1. K2MgC2O6 (space group R-3m), neutral O vacancy, 44-atom cell, from the pure elements: r2SCAN+D4 formation enthalpy 5.17 eV
2. In₇P₃As₄ (space group Imm2, orthorhombic), neutral antisite As on the In sublattice (site 2 of 4), supercell size: 28 atoms, reference: pure elements: optPBE-vdW (remark: doubtful: it includes the strain energy of another functional's geometry) formation enthalpy 1.55 eV
3. ordered In₀.₆₂₅Al₀.₃₇₅Sb (space group Pm, monoclinic), neutral In vacancy defect (site 4 of 5), supercell size: 32 atoms, reference: pure elements: PET-OMAD-S (machine-learned potential) formation enthalpy 2.26 eV
4. Mg₃Zn₈Ga (space group Cm, monoclinic), neutral Zn vacancy defect (site 4 of 6), supercell size: 36 atoms, reference: pure elements: PBEsol formation enthalpy 0.41 eV
5. GaAl₂As₃ (space group Pm, monoclinic), neutral antisite Al on the As sublattice (site 6 of 6), supercell size: 24 atoms, reference: pure elements: r²SCAN (remark: doubtful) formation enthalpy 3.55 eV
6. YTaO₄ (space group Pmn2₁, orthorhombic), neutral antisite Y on the Ta sublattice, supercell size: 24 atoms, reference: pure elements: mBEEF (remark: doubtful: it includes the strain energy of another functional's geometry) formation enthalpy 1.58 eV
7. Pt2Pd4B (space group Fddd), neutral B vacancy, 28-atom cell, from the pure elements: r2SCAN+SOC (remark: doubtful: it includes the strain energy of another functional's geometry) formation enthalpy 1.37 eV
8. Sr₂CuSi (space group R3m, rhombohedral), neutral Si vacancy defect, supercell size: 28 atoms, reference: pure elements: HSE06 (remark: doubtful: it includes the strain energy of another functional's geometry) formation enthalpy 1.61 eV
9. MgHf₃Pd₄ (space group P4/mmm, tetragonal), neutral N in an interstitial position, supercell size: 32 atoms, reference: pure elements: r²SCAN (remark: doubtful) formation enthalpy -1.92 eV
10. Mg2HfIn (space group P4/mmm), neutral In-on-Mg antisite, 32-atom cell, from the pure elements: MACE-MPA-0 (machine-learned potential) formation enthalpy -0.31 eV
11. HPbSeBr (space group C2/m, monoclinic), neutral Pb vacancy defect, supercell size: 24 atoms, reference: pure elements: r²SCAN (remark: doubtful: it includes the strain energy of another functional's geometry) formation enthalpy 2.55 eV
12. Y₂Ni₄CuP₃ (space group P4̄m2, tetragonal), neutral P vacancy defect (4-fold site), supercell size: 40 atoms, reference: pure elements: r2SCAN+rVV10 (remark: doubtful: it includes the strain energy of another functional's geometry) formation enthalpy 3.96 eV
13. Y4Sc3InN8 (space group P2/m), neutral N vacancy (site 2 of 4), 32-atom cell, from the pure elements: r2SCAN+D3(BJ) formation enthalpy 4.26 eV
14. RuPtNi₂Al₄ (space group P4mm, tetragonal), neutral Pt vacancy defect, supercell size: 32 atoms, reference: pure elements: PBEsol formation enthalpy 1.76 eV
15. Au₂Bi₃ (space group P6₃/mmc, hexagonal), neutral H in an interstitial position, 30-site supercell, μ_Au at the Au-rich limit: PBEsol formation enthalpy 0.70 eV
16. ordered W₀.₅Mo₀.₅Se₁.₅Te₀.₅ (space group Pmm2, orthorhombic), neutral W vacancy defect (next to 4 Se and 2 Te), supercell size: 24 atoms, reference: pure elements: HSE06 (remark: doubtful: it includes the strain energy of another functional's geometry) formation enthalpy 4.40 eV
17. Sc3AuO6 (space group P-1), neutral Au-on-Sc antisite (6-fold site), 30-atom cell, from the pure elements: r²SCAN formation enthalpy 10.12 eV
18. ordered GaTe₀.₂₅Se₀.₇₅ (space group P2₁/m, monoclinic), neutral Ga vacancy defect (site 1 of 4), supercell size: 32 atoms, reference: pure elements: r2SCAN+D3(BJ) formation enthalpy 2.58 eV
19. V₃Mo (space group Fm3̄m, cubic), neutral vanadium vacancy defect (next to 4 Mo and 4 V), 32-site supercell, μ_V at the V-rich limit: mBEEF (remark: doubtful: it includes the strain energy of another functional's geometry) formation enthalpy 2.84 eV
20. BaAl2Sn2 (space group P4/nmm), neutral Sn-on-Al antisite (4-fold site), 30-atom cell, from the pure elements: r²SCAN formation enthalpy 0.07 eV
21. Ti₃Ta₂NbRu₆ (space group P4mm, tetragonal), neutral Ru vacancy defect (next to 2 Nb and 6 Ti), supercell size: 24 atoms, reference: pure elements: AM05 (remark: doubtful: it includes the strain energy of another functional's geometry) formation enthalpy 2.01 eV
22. MgCo₂BiO₆ (space group R3, rhombohedral), neutral Bi vacancy defect, supercell size: 40 atoms, reference: pure elements: PBEsol (remark: doubtful) formation enthalpy 3.70 eV
23. MgSc₂In (space group Pmmm, orthorhombic), neutral Mg self-interstitial, supercell size: 32 atoms, reference: pure elements: r²SCAN formation enthalpy 2.87 eV
24. HfTi₅C₃N₃ (space group P4mm, tetragonal), neutral N vacancy defect (site 2 of 3), supercell size: 48 atoms, reference: pure elements: PBEsol formation enthalpy 2.85 eV
25. ordered Cd₀.₆Zn₀.₄S₀.₈Te₀.₂ (space group Imm2, orthorhombic), neutral Zn vacancy defect (next to 2 S and 2 Te), supercell size: 30 atoms, reference: pure elements: HSE06 (remark: doubtful: it includes the strain energy of another functional's geometry) formation enthalpy 2.52 eV
26. ordered Na₂AgP₀.₅Sb₀.₅ (space group Amm2, orthorhombic), neutral Sb vacancy defect, supercell size: 32 atoms, reference: pure elements: PBEsol+D3(BJ) (remark: doubtful: it includes the strain energy of another functional's geometry) formation enthalpy 2.72 eV
27. ordered AlP₀.₄As₀.₂Sb₀.₄ (space group Imm2, orthorhombic), neutral antisite As on the P sublattice, supercell size: 70 atoms, reference: pure elements: r²SCAN formation enthalpy 0.13 eV
28. Ca₂ScPd₄Ge₃ (space group P4̄m2, tetragonal), neutral N in an interstitial position, supercell size: 30 atoms, reference: pure elements: r2SCAN+SOC (remark: doubtful: it includes the strain energy of another functional's geometry) formation enthalpy -0.09 eV
29. Rh₃Al (space group P4/mbm, tetragonal), neutral antisite Rh on the Al sublattice, 32-site supercell, μ_Al at the Al-rich limit: r²SCAN formation enthalpy 3.38 eV
30. NiAu₂Zn (space group P4/mmm, tetragonal), neutral Zn vacancy defect, supercell size: 32 atoms, reference: pure elements: PBEsol formation enthalpy 1.44 eV
31. KCu₂TaSe₄ (space group Pm, monoclinic), neutral O in an interstitial position, supercell size: 32 atoms, reference: pure elements: PBEsol formation enthalpy -1.27 eV
32. AgBiOSe (space group P4/nmm), neutral Bi vacancy, 32-atom cell, from the pure elements: PET-OMat-S (machine-learned potential) formation enthalpy 2.60 eV